DFT results

When Co substituting for Cu (site 6 of 6) in Ti3Cu6Al in Amm2 (8.33% Co) is calculated with DFT (PBEsol), the lattice constant a is 4.280 Å, the lattice constant b is 4.259 Å, the lattice constant c is 14.28 Å, the mean distance from the doped site to its 14 nearest neighbours is 2.761 Å and the change in volume per atom is -0.968 %.

When Ta substituting for Nb in Nb4NiAs in P4/mcc (1 in 16) is calculated with r2SCAN+rVV10, the density of states within about 0.4 eV of the Fermi level is 0.794 states/eV per atom.

When neutral antisite Pt on the La sublattice (PtLa) in La₂NiPtO₆ in C2/m (30-atom cell, from the pure elements) is calculated with DFT (PBEsol) (remark: not the ground state; doubtful), the defect formation energy is 9.5 eV.

When substitutional Pb on the Al site (PbAl) (site 2 of 5) in MgLa₂Al₇ in P4̄m2 (1 in 28) is calculated with r2SCAN+SOC, the substitution energy is 0.9 eV.